Computed values

Compound & Symmetry & Theory & ΔH$_{f}$ [eV per atom] \\
\hline
Ag$_{2}$Sb$_{2}$O$_{7}$ & Fd-3m & DFT (r2SCAN) & -1.02 \\
Sr$_{2}$ThIr$_{8}$PbGe$_{6}$Si$_{2}$ & P4mm & DFT (r2SCAN) & -0.65 \\
NaIn$_{7}$Sb$_{7}$ & P3m1 & r2SCAN+rVV10 & -0.23 \\
orthorhombic NdCoO$_{3}$ & - & DFT (r2SCAN) & -2.52 \\
Rh$_{2}$Bi$_{3}$I$_{2}$ & R-3m & r2SCAN+D4 & -0.09 \\
Pb$_{12}$Ti$_{11}$TcO$_{36}$ & P4mm & DFT (r2SCAN) & -2.45 \\
Pd$_{20}$In$_{4}$B$_{3}$ & P-3m1 & DFT (r2SCAN) & -0.41 \\
Ni$_{15}$Au$_{6}$Si & P3 & DFT (r2SCAN) & 0.01 \\